| Crystal | System | Theory | Remark | Strongest-binding-site segregation energy, relative to the most stable site in bulk Al (negative if bound) [eV] |
|---|---|---|---|---|
| Ti at the Σ11 (332)[1-10] symmetric tilt grain boundary in fcc Al | 0.89 solute atoms per nm² | DFT (PBEsol) | the same calculation in r2SCAN missed its lab check | -0.05 |